Computed values

Within LDA, a (100) slab of orthorhombic MoCoNi2Si5 [No. 44] (7.6 Å thin film) is found to have a density of states within about 0.2 eV of the Fermi energy of 0.496 states/eV per atom.
A (100) slab of monoclinic calcium fluorotitanate (CaTiF6) [No. 12] (8.2 Å thin film) was studied in HSE06, where its electron affinity (EA) equals 4.04 eV.
Within HSE06, a (11-20) film of YCuP (about 8 Å thick (on the ordered crystal's own axes), with Ag for the outermost Cu) is found to have a work function φ of 4.24 eV.
Within r²SCAN, trigonal diiron silicide (Fe2Si) [No. 164] (remark: doubtful: the cells may be in different spin or electronic states, so their differences needn't come from the stated change) is found to have a density of states within about 0.4 eV of the Fermi energy of 0.427 states/eV per atom and a spin polarization near the Fermi level of 32.52 %.
orthorhombic zinc tin diphosphide (ZnSnP2) [No. 43] was studied in rSCAN, where its hole conductivity effective mass (directional harmonic mean) equals 0.185 m0.
Within PBEsol, a neutral Sn interstitial in Hf2Sn2S5Te3 [Cm] (36-atom cell) is found to have a density of states within about 0.4 eV of the Fermi energy of 0.243 states/eV per atom.
Within LDA, Co2ZnSi [Fm-3m] (remark: doubtful: the average over energy may be far from the value at the Fermi level itself, and can even change the other way) is found to have a density of states within about 0.2 eV of the Fermi energy of 0.677 states/eV per atom.
Within LDA, a (001) slab of orthorhombic TiCoGa2 [No. 63] (9.2 Å thin film) is found to have a work function φ of 4.40 eV.
cubic WMn2Al [No. 225] was studied in LDA, where its net magnetization equals 0.22 μ_B/atom.
A (110) slab of tetragonal RuPtNi2 [No. 123] (7.4 Å thin film) was studied in PBEsol, where its computed electronic band gap equals 0.00 eV.
tetragonal Sc3Pd2 [No. 123] was studied in SevenNet-0 (machine-learned potential), where its formation enthalpy equals -0.76 eV atom⁻¹.
Within r2SCANh, a lithium dopant on a sodium site (Li_{Na}) (next to 4 As, 5 Na and 3 Tl) in monoclinic Na2TlAs [No. 11] (1-in-24 replacement) is found to have a computed largest energy gap near the Fermi level of 0.915 eV and a computed energy of the lowest unoccupied state relative to the highest occupied state of 0.915 eV.